{"compound": "Zn5CdS5Se", "space_group": "P3m1", "system": "neutral vacancy on the zinc sublattice (site 1 of 5), 36-atom cell", "method": "PBE", "mean outward displacement of first-shell atoms from the defect site [Å]": -0.032, "largest atomic shift in the host crystal [Å]": 0.201}